crystal, system, method, remark, E_VBM(MoS2) − E_vac(below the polar layer) [eV], CB offset of MoS2 measured from the polar layer's CB edge [eV], conduction band minimum of MoS2 relative to the vacuum level below the polar layer [eV]
ML MoS2 atop polar ML α-In2Se3, "√7×√7 on 2×2 cells, rotated by 19°, the polar layer strained to fit, the polar layer's dipole away from MoS2, which lies on its sixfold side", optB86b-vdW, not checked against measurements, -5.107, 1.352, -3.343